DFT results

Si(110) surface with all other surface sites capped by H, reaction GeH4(g) → GeH3* + H* (dissociative adsorption) at two bonded surface atoms (bare Si and bare Si), periodic surface cell, 1.25 nm² by r2SCAN+rVV10 (remark: this method missed its lab check on barriers) -> ΔE‡ (from the adsorbed state) 0.44 eV, apparent barrier referenced to separated reactants 0.05 eV, barrier for the reverse reaction 2.54 eV, ΔE‡_overall, largest rise from any state to a subsequent one 0.44 eV
amorphous SiO2 with 4.1 OH per nm², reaction O-SiH(NMe2)2* → O-SiH(NMeCH2)* + HNMe2 (hydrogen transfer between ligands; following O-H* + SiH(NMe2)3 → O-SiH(NMe2)2* + HNMe2; the grafted Si is bonded to one O of the surface), 1.45 nm² cell by ωB97M-V//r2SCAN+rVV10 (remark: not checked against measurements; one patch of a glass that a learned potential made) -> activation energy E$_a$ 2.66 eV